Simulation summary

TaV3Co4Ge4 [Cm, No. 8] / PBEsol / electronic DOS in a window of about ±0.4 eV centered on the Fermi energy 0.815 states/eV per atom / ΔE vs. Pm order 3.394 meV atom⁻¹